{"compound": "rhombohedral ordered Mg0.6Cd0.4O", "space_group": "R-3m", "method": "SevenNet-0 (machine-learned potential)", "atomic volume [A^3/atom]": 11.3}